Q: What does DFT (r2SCAN) give for the (010) surface of ThRh (Cmcm)?
A: The WF is 3.88 eV.

Task: estimate the DFT (r2SCAN) result for a (11$\bar{2}$0) slab of AlMgO$_4$Sc (R3m, rhombohedral).
Answer: surface energy σ 1.42 J/m²